harmonic transition-state theory on rev-vdW-DF2 run on CH₂NH* → CHNH* + H* on Mo(110) (remark: this method missed its lab check on barriers) finished: log10 kf(200 °C) in s⁻¹ = 10.3, log10 kf(300 °C) in s⁻¹ = 10.9, log10 kf(400 °C) in s⁻¹ = 11.3, log10(k_rev/s⁻¹) at 300 °C, per site at unit coverages = 4.5, log10 of the reaction probability per gas-surface collision at 300 °C = 0.0
harmonic transition-state theory on optB88-vdW//rev-vdW-DF2 run on CH₂CH* → CH₂C* + H* on Ir(111) (remark: the same calculation in rev-vdW-DF2 missed its lab check on barriers) finished: log10 kf(200 °C) in s⁻¹ = 11.2, log10 kf(300 °C) in s⁻¹ = 11.6, log10 kf(400 °C) in s⁻¹ = 11.8, log10(k_rev/s⁻¹) at 300 °C, per site at unit coverages = 7.1
harmonic transition-state theory on RPBE//rev-vdW-DF2 run on Langmuir–Hinshelwood step from Rh(acac)3* and O* to Rh(CH₃C(O)CHC(CH₂)O)(acac)2* and OH* on Rh(111), acac: acetylacetonate (remark: the barrier may be too low, as DFT didn't follow the whole path) finished: log10 of the forward rate constant in s⁻¹ at 200 °C, per site at unit coverages = 3.7, log10 of the forward rate constant in s⁻¹ at 300 °C, per site at unit coverages = 5.3, log10 of the forward rate constant in s⁻¹ at 400 °C, per site at unit coverages = 6.5, log10(k_rev/s⁻¹) at 300 °C, per site at unit coverages = 10.2
harmonic transition-state theory on r2SCAN+rVV10//rev-vdW-DF2 run on reaction H2* → 2 H* on Ru(0001) precovered with 1.9 PhEt per nm², 1.59 nm² cell, PhEt: ethylbenzene (remark: the same calculation in rev-vdW-DF2 missed its lab check on clean surfaces' barriers; an adsorbed state may be short-lived) finished: log10 kf(200 °C) in s⁻¹ = 12.5, log10 kf(300 °C) in s⁻¹ = 12.6, log10 kf(400 °C) in s⁻¹ = 12.7
harmonic transition-state theory on RPBE//rev-vdW-DF2 run on reaction cyclo[CH2CHCHCHCHCH]* → C6H6* + H* on Si-terminated C54-TiSi2(111) finished: log10 kf(200 °C) in s⁻¹ = 9.8, log10 kf(300 °C) in s⁻¹ = 10.5, log10 kf(400 °C) in s⁻¹ = 11.0, log10(k_rev/s⁻¹) at 300 °C, per site at unit coverages = 1.6
harmonic transition-state theory on r2SCAN+rVV10//rev-vdW-DF2 run on reaction Ti(N(CH3)2)(NH3)* → Ti(N(CH3)2)* + NH3* on N/Ti-terminated TiN(100) (remark: the same calculation in rev-vdW-DF2 missed its lab check on barriers) finished: log10 kf(200 °C) in s⁻¹ = 3.8, log10 kf(300 °C) in s⁻¹ = 5.4, log10 kf(400 °C) in s⁻¹ = 6.6, log10(k_rev/s⁻¹) at 300 °C, per site at unit coverages = 7.4
harmonic transition-state theory on r2SCAN+rVV10//rev-vdW-DF2 run on reaction Al(C₂H₅)₃F* + TiF₃* → Al(C₂H₅)₂F* + Ti(C₂H₅)F₃* on the Al-terminated Al₃Ti(110) surface (remark: the same calculation in rev-vdW-DF2 missed its lab check on barriers; may include the slab's own magnetism; no saddle was found on the path) finished: log10 of the forward rate constant in s⁻¹ at 200 °C, per site at unit coverages = 10.3, log10 of the forward rate constant in s⁻¹ at 300 °C, per site at unit coverages = 10.7, log10 of the forward rate constant in s⁻¹ at 400 °C, per site at unit coverages = 11.0
harmonic transition-state theory on optB88-vdW//rev-vdW-DF2 run on formation of NHNH* and H* from NH₂NH* on the Mo/N-terminated β-Mo₂N(001) slab (remark: the same calculation in rev-vdW-DF2 missed its lab check on barriers) finished: log10 kf(200 °C) in s⁻¹ = 6.2, log10 kf(300 °C) in s⁻¹ = 7.4, log10 kf(400 °C) in s⁻¹ = 8.2, log10(k_rev/s⁻¹) at 300 °C, per site at unit coverages = -0.3